InSb, As(i) center / a hydrogen-like model (on r2SCAN's band mass) (remark: a hydrogen-like estimate) / defect's donor level, below the conduction-band bottom 0.00 eV / defect's deepest level, from the nearer band edge 0.00 eV